Crystal & Space group & Case & Functional & Remark & Result \\
\hline
CSi & P6$_3$mc & V on Si's site at the Si core of the basal 30° Shockley partial, 4H polytype, Burgers vector 1/3⟨1-100⟩, line along ⟨11-20⟩, glide plane (0001), core structure: glide set, with its core atoms paired along the line, one defect per 12.3 Å of line & r²SCAN & - & distance from V to its nearest atom (in the bulk, charge 0) 1.96 Å; Löwdin charge of V (in the bulk, charge 0) 1.13 e; Hirshfeld moment of V (in the bulk, charge 0) 0.92 μB; relaxation volume (in the bulk, charge 0) 3.9 Å³ \\
added V atom in a-SiO$_2$ & - & charge state +1, ground-state site in each structural model, averaged over models & r²SCAN & this method missed its lab check; a learned potential made the glass & distance from V to its nearest atom 2.19 Å \\